First-principles data

DFT (PBEsol) run on CdGaBiTe (R3m) finished: density of states within about 0.4 eV of the Fermi level = 0.066 states/eV per atom
DFT (PBEsol) run on Ga2Sn2Bi (101) (I4/mmm), d_slab = 7.5 Å (remark: doubtful) finished: density of states within about 0.2 eV of the Fermi level = 0.461 states/eV per atom
DFT (r2SCAN) run on spinel MgSc2Se4 (Fd-3m) finished: mean electron mass = 0.50 electron masses
DFT (PBEsol) run on InSb, (110) film, about 8 Å thick, with As for the outermost Sb finished: work function = 4.71 eV
hybrid DFT (HSE06) run on PtNi2Cu3 (P-6m2) finished: density of states within about 0.2 eV of the Fermi level = 0.440 states/eV per atom
MACE-MPA-0 (machine-learned potential) run on La6IrTe2 (P-62m) finished: volume = 30.3 Å³ per atom
r²SCAN+rVV10 run on ScTiSi (P4/nmm), (001) surface, 21.5 Å film (remark: doubtful: it includes the strain energy of another functional's geometry) finished: surface energy = 1.22 J/m²
DFT (r2SCAN) run on AgAuCuGa2 (Fmm2) finished: density of states within about 0.4 eV of the Fermi level = 0.285 states/eV per atom, energy of mixing from Ag2CuGa2 and Au2CuGa2 in the I4mm structure = -14.04 meV/atom
SevenNet-0 (machine-learned potential) run on plutonium oxyfluoride (PuOF) (P4/nmm), (100) surface plane, d_slab = 3.9 Å finished: surface energy = 0.61 J/m²
DFT (r2SCAN) run on CeRu2P2 (100) (I4/mmm), d_slab = 8.0 Å finished: mean distance to the nearest neighbour = 2.420 Å, distance between the film's outermost nuclei = 6.825 Å, shortest distance between two atoms = 2.271 Å
MACE-MPA-0 (machine-learned potential) run on CdTaNbO6 (Cm) finished: shear modulus (Hill average) = 43.10 GPa, Young's modulus (Hill average) = 113.3 GPa, highest zone-centre vibration of the computed cell = 812.7 cm⁻¹, energy of mixing from CdTa2O6 and CdNb2O6 in the C2/m structure = -0.753 meV/atom, Poisson's ratio (Hill average) = 0.314, longitudinal speed of sound in a polycrystal = 4.993 km/s
MACE-MPA-0 (machine-learned potential) run on SrCaO2 (I41/amd) finished: energy of formation = -2.94 eV per atom
DFT (PBEsol) run on BaSrPBr (11-20) (R3m), d_slab = 4.5 Å finished: electron affinity = 1.92 eV
DFT (r2SCAN) run on GaAlAs2 (P1), neutral point defect V_Al (site 1 of 3), 24-atom simulation cell, with respect to the elemental phases (remark: doubtful) finished: defect formation energy = 4.14 eV
HISS run on Ag3CuAl2, slab cut parallel to the (110) plane, ≈9-Å-thick layer, indices in the ordered crystal's lattice basis finished: calculated band gap = 0.00 eV
DFT (r2SCAN) run on Cs2CeI6 (111) (Fm-3m), d_slab = 6.8 Å (remark: doubtful: it includes the strain energy of another functional's geometry) finished: surface energy = 0.05 J/m²
r²SCAN+rVV10 run on strontium nickelate (SrNiO3) (Pm-3m) (remark: doubtful) finished: density of states within about 0.4 eV of the Fermi level = 0.724 states/eV per atom, largest spin moment on one atom = 0.713 μB
r²SCAN+D3(BJ)-ATM run on Zr3In (P63/mmc), neutral point defect Zr_In (site 1 of 2), 32-atom host supercell (remark: doubtful: the average over energy may be far from the value at the Fermi level itself, and can even change the other way) finished: density of states within about 0.4 eV of the Fermi level = 0.934 states/eV per atom
r²SCAN+rVV10 run on Ta5Co (010) (Cmmm), d_slab = 6.6 Å finished: density of states within about 0.2 eV of the Fermi level = 1.014 states/eV per atom
DFT (PBEsol) run on Au2Zn2In (I4/mmm) finished: lowest optical phonon at the zone centre (negative if imaginary) = 56.19 cm⁻¹
hybrid DFT (HSE06) run on CaV2O5 (P21/m), point defect Ag_V, on 1 of 8 sublattice sites finished: calculated widest gap near the Fermi level = 1.302 eV, calculated gap between filled and empty levels = 1.302 eV, net spin moment of the cell = 2 μB, largest spin moment on one atom = 0.770 μB
DFT (r2SCAN) run on BaCdBiF, (100) film, about 9 Å thick (on the ordered crystal's own axes), with P for the outermost Bi finished: electron affinity = 1.73 eV
DFT (r2SCAN) run on Ba2PdCuP2 (P-6m2), (11-20) surface, 6.2 Å film finished: surface energy = 0.83 J/m²
DFT (PBEsol) run on Zn3STe2 (P63mc), neutral point defect V_S, 36-atom simulation cell, with respect to the elemental phases finished: defect formation energy = 3.08 eV
hybrid DFT (HSE06) run on Pd2Ge (P31m), point defect In_Ge (site 1 of 2), on 1 of 9 sublattice sites finished: density of states within about 0.4 eV of the Fermi level = 0.212 states/eV per atom
HLE16 run on BaHfSe3 (001) (Cmcm), d_slab = 10.4 Å finished: ionization potential = 5.82 eV
DFT (r2SCAN) run on Mn3Fe4 (101) (I4/mmm), d_slab = 8.2 Å finished: mean distance to the nearest neighbour = 2.495 Å, distance between the film's outermost nuclei = 8.824 Å, shortest distance between two atoms = 2.343 Å
DFT (r2SCAN) run on Ru3IrCu2Al6 (P4mm) finished: density of states within about 0.4 eV of the Fermi level = 0.407 states/eV per atom
r²SCAN+rVV10 run on LiBa2AgP2 (P-6m2), point defect Pd_Li, on 1 of 4 sublattice sites (remark: doubtful) finished: net spin moment of the cell = 0.333 μB, largest spin moment on one atom = 0.096 μB
PBEsol+D3 run on Sr2AsI (R-3m), (11-20) surface, 9.1 Å film finished: ionization potential = 3.18 eV
DFT (PBEsol) run on orthorhombic perovskite NaOsO3 (001), d_slab = 10.6 Å finished: work function = 4.68 eV
r²SCAN+rVV10 run on rhombohedral iron chlorine boracite, neutral point defect V_B (site 2 of 3), 48-atom host supercell finished: calculated widest gap near the Fermi level = 1.015 eV, calculated gap between filled and empty levels = 0.000 eV